First-principles data

We ran CCSD(T)//ωB97X-D3(BJ) on the gas-phase dissociative electron attachment e⁻ + AlH(OEt) → AlH + OEt⁻ (remark: not checked against measurements) and found that its thermodynamic threshold energy at 0 K is 1.78 eV.
We ran B2GP-PLYP-D3(BJ)//ωB97X-D3(BJ) on the gas-phase dissociative electron attachment e⁻ + SnH(NH2)2 → SnH(NH2) + NH2⁻ (remark: not checked against measurements) and found that its thermodynamic threshold energy at 0 K is 0.87 eV.
When a Zn atom (bonded to 4 O; 3.34 Å from the defect) at an O vacancy holding one H (charge -1; as H on metal; the missing O was bonded to 1 In, 2 Ga and 1 Zn; nearest metals Ga at 2.0 Å, Zn at 2.0 Å, Ga at 2.2 Å, In at 2.4 Å and Zn at 3.3 Å) in amorphous InGaZnO4 is calculated with HSE06 on r2SCAN geometries (remark: such values missed their lab check; a learned potential made the glass; it may ionize in a larger cell; metals trap two of the electrons, and in HSE06 such forms are almost never as stable as charge +1), the QCC C_Q for Zn-67 is -22.4 MHz.
When the dipolar dissociation (DD) channel e⁻ + SiH2I2 → H⁻ + [SiHI2]⁺ + e⁻ (gas phase) is calculated with B2GP-PLYP-D3(BJ)//ωB97X-D3(BJ) (remark: not checked against measurements), the thermodynamic threshold energy at 0 K is 10.38 eV.
When SiClN(C(CH3)(NCH3))(CH3)* → Me-amd* + SiCl* on Si-terminated IrSi(011) (b < a < c) (Me-amd: N,N'-dimethylacetamidinate) is calculated with harmonic transition-state theory on r2SCAN+rVV10//rev-vdW-DF2 (remark: the same calculation in rev-vdW-DF2 missed its lab check on barriers), the base-10 logarithm of the forward reaction rate constant in s⁻¹ at 200 °C is 0.5, the base-10 logarithm of the forward reaction rate constant in s⁻¹ at 300 °C is 2.6, the base-10 logarithm of the forward reaction rate constant in s⁻¹ at 400 °C is 4.0 and the log10 of the reverse rate constant in s⁻¹ at 300 °C, per site at unit coverages is 6.9.
When cubic Cu2ScAl (Fm-3m, cubic) (r2SCAN-optimized geometry) is calculated with r2SCAN meta-GGA, the specific Sharvin conductance, (001) plane is 0.571 ×10¹⁵ S/m², the specific Sharvin conductance, (110) plane is 0.595 ×10¹⁵ S/m² and the specific Sharvin conductance, (111) plane is 0.636 ×10¹⁵ S/m².
We ran rev-vdW-DF2 with HSE06 band edges on substitutional Al on the Ge site in tetragonal GeSi3 (P-4m2, tetragonal) (ordered alloy, elemental reference states for all atomic chemical potentials) (remark: not checked against measurements) and found that its energy of defect formation with the Fermi level at the gap centre is 0.61 eV and its ground-state defect charge for EF − EV = Eg/2 is -1 e.
When the aqueous [Y(NH3)(OH)(H2O)6]²⁺ ion (dodecahedral, S = 0) is calculated with B3LYP-D4/C-PCM with no outer waters, the length of the Y–ammine bond is 2.504 angstrom, the length of the Y–O(H) bond is 2.167 angstrom, the shortest Y–O(water) distance is 2.425 angstrom and the longest Y–water bond distance is 2.497 angstrom.